Q: What does harmonic transition-state theory on RPBE//rev-vdW-DF2 give for the reaction Ru(PhEt)(chd)* → Ru(cyclo[CH2CHCHCHCHCH])(PhEt)* + H* on Ru(10-15) precovered with 5.9 NH per nm² (1.69 nm² cell, PhEt: ethylbenzene, chd: 1,3-cyclohexadiene) (remark: the barrier may be far too high, as the path may not begin at the reactant's lowest pose; the layer rearranges into a higher form than its reference, and a lower one may exist; the search may have missed a lower arrangement of the layer; the barrier may be too low, as DFT didn't follow the whole path; may be too fast, as any rise to the separated fragments isn't counted)?
A: The log10 of the reactive uptake coefficient at 300 °C, excluding site blocking by the layer is -19.0.

Task: estimate the binary-encounter-Bethe (BEB) theory on G0W0 levels//ωB97X-D3(BJ) result for gaseous PdCl2 (name: palladium dichloride) (remark: not checked against measurements).
Answer: electron-impact TICS at 12 eV 0.241 Å², electron-impact TICS at 15 eV 1.98 Å², electron-impact TICS at 20 eV 4.98 Å², electron-impact TICS at 30 eV 8.80 Å², electron-impact TICS at 50 eV 11.8 Å² and electron-impact TICS at 70 eV 12.4 Å²

Task: estimate the r2SCAN+rVV10 result for a loss peak (mostly the B-O stretch of O bonded to B and Si) in the infrared difference spectrum (after less before, reacting groups only, field normal to the surface, 20 cm-1 line width) of the step B-O-H* + HfCl4 → B-O-HfCl3* + HCl (earlier: BCl3 binds at O-H and loses Cl as HCl, then H2O replaces the grafted group's Cl with OH, releasing HCl (twice)) on SiO₂(101) (α-cristobalite, 4.9 single silanols/nm²) (simulation cell of 1.6 nm²) (remark: such values missed their lab check in r2SCAN+rVV10; the product may have lower forms).
Answer: harmonic frequency 1428 1/cm

Task: estimate the TASK on r2SCAN geometries result for bulk BAs (F-43m) in which 1.56% of the boron sites are occupied by tin (impurity density 5.7×10²⁰ cm⁻³) (periodic neutral impurities, r2SCAN lattice of the undoped host, spin-orbit coupling neglected) (remark: not checked against measurements).
Answer: cell volume times rms matrix element of the dopant potential between conduction states separated by 0.66 Å⁻¹ and lying 0.01 eV from the band edge 4 eV Å³

Task: estimate the r2SCAN result for an O atom (bonded to 2 Ga and 1 Zn; 1.82 Å from the defect) at interstitial H (charge -1; as a hydroxyl; nearest metals Ga at 2.4 Å, Ga at 2.6 Å, Ga at 2.6 Å, Zn at 2.7 Å and Zn at 2.8 Å) in amorphous In-Ga-Zn oxide (In:Ga:Zn = 1:1:4) (remark: not checked against measurements; a learned potential made the glass; it may ionize in a larger cell; metals trap two of the electrons, and in HSE06 such forms are almost never as stable as charge +1; includes a lasting rearrangement of the glass; without the cell's charged background, about 0.2 eV higher per unit of positive charge; with the core hole its sign may differ).
Answer: O 1s XPS binding energy shift (initial-state approximation) referenced to the mean of all O sites in the defect-free film 0.74 eV and initial-state O 1s core-level shift (CLS) from the same atom's binding energy in the pristine structure 0.33 eV

Q: What does transition-state theory on RPBE with PBEsol's prefactor give for a single ruthenium adatom at the B-type step edge, with its triangular microfacet, on hafnium (0001) (remark: the same calculation in r2SCAN+rVV10 missed its lab check on barriers; the adatom is metastable, as it's lower once it enters or rearranges the surface)?
A: The terrace diffusion hop rate per path at 25 °C is 5.5e+08 s⁻¹, the terrace diffusion hop rate per path at 100 °C is 3.1e+09 s⁻¹, the terrace diffusion hop rate per path at 250 °C is 2.3e+10 s⁻¹ and the terrace diffusion hop rate per path at 400 °C is 6.9e+10 s⁻¹.

Q: What does PBEsol (partly with r2SCAN force constants) + T-matrix and Boltzmann transport give for the point defect Sn_Sb in GaSb (gallium antimonide) (-1 charge state, excluding phonon scattering by free carriers) (remark: the same calculation in r2SCAN missed its lab check on dopants that give free carriers; the defect's scattering is probably a little low; the host's gap nearly or wholly closes in this functional)?
A: The κ_ph (T = 300 K, n_def = 1 × 10¹⁷ cm⁻³) is 29.9 W m⁻¹ K⁻¹, the phononic thermal conductivity at 300 K with 1 × 10¹⁸ defects per cubic centimeter is 29.9 W m⁻¹ K⁻¹, the lattice thermal conductivity κ_l (300 K, 1e19 defects/cm³) is 29.4 W m⁻¹ K⁻¹, the lattice contribution to the thermal conductivity at 300 K with 1 × 10²⁰ defects per cm³ is 26.0 W m⁻¹ K⁻¹ and the k_L (300 K, defect conc. 1e21 cm⁻³) is 16.7 W m⁻¹ K⁻¹.

Task: estimate the r2SCAN on r2SCAN+rVV10 geometries result for a free-standing (-111) film of 6 cation layers cut from monoclinic (P21/c) HfO2 (with 2 H2O taken up on each face, doped with 1 Si for Hf per 44 Å² cell, dopants in the middle layers) (remark: not checked against measurements).
Answer: solution energy with α-cristobalite consumed and monoclinic HfO₂ released 2.260 eV per Si

Task: estimate the PBEsol on rescaled r2SCAN geometries result for a free-standing 0.75 nm thick (101) film of W2N in I41/amd (12 atomic layers, both faces W-terminated and cut 0.94 Å above the next N/W layer) (remark: functionals differ widely on its moments).
Answer: Fermi-level DOS per atom 0.567 states/(eV atom)

Q: What does DD-PBE0 on HSE06 geometries give for Sc_Zr-V_O in m-zirconia (charge +2, spin 1/2, on the O site with 3 Zr at a mean 2.09 Å, about C1 symmetry, nucleus: Sc with 6 O at 2.04 to 2.17 Å, part of the defect, 2.17 Å from the atom with the most spin) (remark: transition-metal guests' couplings missed their lab check)?
A: The scandium-45 isotropic hyperfine constant is -12.5 MHz and the ⁴⁵Sc dipolar hyperfine coupling constant T (A_∥ = a_iso + 2T) is 1.63 MHz.

Task: estimate the r2SCAN on HSE06 geometries result for F on O's site next to Zr on Al's site in α-Al2O3 in R-3c (charge -1, spin 1/2, about C1 symmetry, nucleus: O with 3 Al at 1.81 to 1.98 Å and 1 Zr at 2.15 Å, 2.15 Å from the atom with the most spin).
Answer: C_Q(¹⁷O) 2.75 MHz and Voronoi spin population of the atom 0.050 electrons

Q: What does HSE06 give for an O vacancy near the interface of amorphous La2O3 on amorphous HfO2 (0.5 Å into the amorphous La2O3 from interface 1, at a site bonded to 1 Hf + 3 La) (remark: one site in one model; shallow levels aren't counted; a lower structure may be missing)?
A: The stable charge state at the VBM of amorphous La₂O₃ is 2 e and the stable defect charge for the Fermi level at the bottom of the conduction band of amorphous La₂O₃ is -2 e.

Task: estimate the HSE06 result for free-standing single layer of 1T-HfS₂ with one adsorbed silver atom (remark: depends on the cell's size; not checked against measurements).
Answer: binding energy of the free neutral atom to the sheet (positive if bound) 0.92 eV

Task: estimate the HSE06 on r2SCAN geometries result for an H on metal at an O vacancy holding one H (charge +1) in amorphous phase of In-Ga-Zn-O with 1:1:2 cation stoichiometry (remark: such values missed their lab check, which had only other elements; a learned potential made the glass; some sites include a lasting rearrangement of the glass).
Answer: ²H nuclear quadrupole coupling constant C_Q (mean absolute value, 24 sites) 0.057 MHz, min. absolute ²H QCC (C_Q, 24 sites) 0.034 MHz, largest ²H NMR quadrupolar coupling magnitude C_Q in a set of 24 sites 0.085 MHz, 1σ scatter of absolute ²H C_Q values over 24 sites 0.014 MHz, mean magnitude of the nuclear quadrupole coupling constant C_Q of ²H over the 5 sites bonded to 1 Ga and 1 Zn 0.069 MHz and mean magnitude of the nuclear quadrupole coupling constant C_Q of ²H over the 6 sites bonded to 1 In and 1 Zn 0.045 MHz

Task: estimate the r2SCAN result for the point defect Alᵢ in Ta₄N₃ in I4/mmm (defect rock salt, vacancies ordered) (remark: not checked against measurements; the ideal crystal is unstable in this method).
Answer: solution energy of Al relative to bulk Al 6.03 eV

Q: What does HSE06 on r2SCAN geometries give for an O atom (bonded to 4 In; 3.62 Å from the defect) at interstitial H (charge -1; as a hydroxyl; nearest metals Zn at 2.5 Å, Zn at 2.7 Å, In at 2.8 Å, In at 2.8 Å and In at 2.9 Å) in amorphous In-Zn-O with In:Zn = 5:1 (remark: such values missed their lab check; a learned potential made the glass; it may ionize in a larger cell; metals trap two of the electrons, and in HSE06 such forms are almost never as stable as charge +1)?
A: The ¹⁷O quadrupole coupling constant (C_Q) is -1.73 MHz.

Task: estimate the r2SCAN ΔSCF on r2SCAN+rVV10 geometries result for a C atom (bonded to N and 3 C) of intact adsorbed Ta(NtBu)(NEt2)3 on clean Ir(111) surface (surface coverage 0.63 nm⁻²) (remark: not checked against measurements).
Answer: core-level C 1s binding-energy shift (relative to C bonded to N and 3 C in gaseous Ta(NtBu)(NEt2)3, after adding the adsorbate-free surface's work function) 0.53 eV, initial-state part of the C 1s shift (relative to C bonded to N and 3 C in gaseous Ta(NtBu)(NEt2)3, after adding the adsorbate-free surface's work function) 2.35 eV and final-state (screening) part of the C 1s shift (relative to C bonded to N and 3 C in gaseous Ta(NtBu)(NEt2)3, after adding the adsorbate-free surface's work function) -1.82 eV

Q: What does LAK on r2SCAN geometries give for an O atom (bonded to 1 Ga and 3 Zn; 2.93 Å from the defect) at an O vacancy with one H 3.7 Å away (charge -1; as H on metal; the missing O was bonded to 1 Ga and 3 Zn; the metals nearest to the vacant site are Ga at 1.3 Å, Ga at 1.7 Å, Zn at 2.3 Å, Zn at 3.3 Å and Zn at 3.4 Å) in amorphous In-Ga-Zn oxide (In:Ga:Zn = 1:3:6) (remark: such values missed their lab check; a learned potential made the glass; metals trap two of the electrons, and in HSE06 such forms are almost never as stable as charge +1)?
A: The ¹⁷O quadrupole coupling constant (C_Q) is -2.44 MHz.

Task: estimate the HSE06 ΔSCF on r2SCAN geometries result for an In atom (neighbours O at 2.24, 2.24, 2.26, 2.28, 2.31 and 2.36 Å; H at 1.91 Å; nearest metal Ga at 3.33 Å; 1.91 Å from the defect) at an O vacancy holding one H (charge +1; as H on metal; the missing O was bonded to 4 In; nearest metals In at 2.0 Å, In at 2.3 Å, In at 2.4 Å, In at 2.5 Å and In at 3.3 Å) in amorphous In-Ga oxide (In:Ga = 2:1) (remark: not checked against measurements; a learned potential made the glass; includes a lasting rearrangement of the glass; without the cell's charged background, about 0.2 eV higher per unit of positive charge).
Answer: E_B(In 3d) − ⟨E_B(In 3d, defect-free film)⟩ 0.27 eV

Task: estimate the B3LYP-D4/C-PCM result for the third transition state in the aqueous cleavage of the Si-O bond of Si(NH2)3-OSiH3 (a cluster model of silicon oxynitride) by H2PO4⁻ (3 further explicit waters, etchant at 1 mol/L, associative path; at this point: H transfer).
Answer: Si–O distance to the leaving group 1.638 angstrom and magnitude of the imaginary frequency ν‡ 574 1/cm

Task: estimate the HSE06 result for Pb on Ga's site in GaAl7N8 in Cm (an ordered alloy) (remark: this method missed its lab check).
Answer: highest stable charge state 1 e and lowest charge state that is stable -1 e

Q: What does HSE06 give for an O vacancy near the Si₄O₅N₂-on-Si(001) interface after H addition to the defect (1.5 Å into the a-Si₄O₅N₂ from interface 1) (remark: one site in one model; the passivant doesn't stay bonded at the defect)?
A: The spin-only total magnetic moment of the supercell, charge state -1 is 0.00 Bohr magnetons, the shortest bond length of the H atom, to Si, charge state -1 is 1.473 angstrom and the intrinsic atomic orbital (IAO) partial charge of H in charge state -1 is -0.12 e.

Task: estimate the rev-vdW-DF2 result for HCOOH(ads) → HCOO(ads) + H(ads) on Mo(321) at a Br precoverage of 6.3 nm⁻² (A = 1.11 nm²) (remark: not checked against measurements).
Answer: ΔE_rxn (species adsorbed separately) -1.05 eV

Q: What does PBEsol give for the band of the Si-N stretch of NH2 bonded to Si (2 modes per cell) at the reacting site after the step N-H* + HfCl4 → N-HfCl3* + HCl on Si(100)-(2×1), with one NH2 and one H on each dimer, and every NH2 on the same side of the row (1.2 nm² cell) (remark: not checked against measurements; the product may have lower forms; rough, from few k-points)?
A: The absolute IR intensity A per cell (E ∥ surface, both directions summed) is 13 km/mol.

Q: What does PBEsol on r2SCAN+rVV10 geometries give for a polar o-phase (Pca21) Hf₀.₅Zr₀.₅O₂ (111) layer between two grounded Pt (111) contacts (6 cation planes thick, ordered alloy, fcc Pt strained to fit the film, abrupt single-domain model, polarization counted from cubic fluorite, with Ta in place of all the outermost cations and 1/2 O added for each outermost cation at its top interface, polarized away from the top interface) (remark: the same calculation in HSE06 missed its lab check; an electrode reconstructed)?
A: The electron barrier height for polarization directed away from the interface is 1.58 eV, the conduction-band offset from the electrode Fermi level (P toward the interface) is 2.06 eV, the φ_Bp at the interface where P points from the electrode into the film is 2.41 eV and the Φ_p (P pointing toward the interface) is 1.93 eV.

Q: What does rev-vdW-DF2 give for the surface reaction CCOH_ads → CCO_ads + H_ads on RuAl(110), Al/Ru termination (remark: not checked against measurements)?
A: The ΔE_rxn (species adsorbed separately) is -0.75 eV.

Q: What does rev-vdW-DF2 give for an ordered monolayer of the amine C8H19N (R-NH2 → RNH2*, R = octyl) on bare Ag(111) surface (molecules packed at 4.63 per nm², 1 to a cell)?
A: The number of gauche torsions along the tails, N_g is 0 per cell, the average number of bonds to the surface is 1 per molecule and the N(molecule)–Ag(surface) bond length is 2.52 angstrom.

Q: What does transition-state theory on RPBE with r2SCAN+rVV10's prefactor give for an individual O atom on the (100) surface of Ta (remark: the same calculation in r2SCAN+rVV10 missed its lab check on barriers)?
A: The single-path hopping rate in the most favorable direction at 25 °C is 6e+07 s⁻¹, the single-path hopping rate in the most favorable direction at 100 °C is 5.4e+08 s⁻¹, the single-path hopping rate in the most favorable direction at 250 °C is 6.5e+09 s⁻¹ and the single-path hopping rate in the most favorable direction at 400 °C is 2.5e+10 s⁻¹.

Q: What does LAK on r2SCAN geometries give for an O atom (bonded to 3 In and 1 Zn; to 3 In without the defect; 3.62 Å from the defect) at interstitial H (charge -1; as a hydroxyl; nearest metals Ga at 2.7 Å, Zn at 2.7 Å, In at 2.8 Å, In at 3.0 Å and In at 3.2 Å) in amorphous In-Ga-Zn oxide (In:Ga:Zn = 10:1:1) (remark: such values missed their lab check; a learned potential made the glass; it may ionize in a larger cell; metals trap two of the electrons, and in HSE06 such forms are almost never as stable as charge +1; includes a lasting rearrangement of the glass)?
A: The ¹⁷O quadrupole coupling constant (C_Q) is 1.40 MHz.

Task: estimate the r2SCAN result for wurtzite GaN alloyed with Sr and Si at 25% and 25% of the cation sites, respectively (relaxed lattice parameters and positions (zero stress), one Ga₂₄Sr₁₂Si₁₂N₄₈ SQS, no configurational averaging) (remark: the same calculation in r2SCAN+rVV10 missed its lab check).
Answer: ε_∞,⊥ 5.51 and ε_∞,∥ 5.55

Q: What does rev-vdW-DF2 give for a bilayer of GaSe-type Ga2SeTe (Te-Ga-Ga-Se from the bottom) on SnSe2 in AbC AbbA stacking (sites lettered from the bottom, anions in capitals, strained to a common lattice) (remark: not checked against measurements; rough, as the gap is nearly or fully closed)?
A: The vacuum-aligned VBM (upper-side vacuum) is -5.444 eV and the conduction-band minimum (CBM) measured from the upper-surface vacuum level is -5.445 eV.

Task: estimate the HSE06 result for Y on Hf's site next to Zr on Hf's site in HfO2 in Pca21 (charge 0, spin 1/2, about C1 symmetry, nucleus: Zr with 7 O at 2.04 to 2.25 Å, part of the defect, 4.38 Å from the atom with the most spin) (remark: the electron may be partly the host's own).
Answer: Voronoi spin population of the atom 0.000 electrons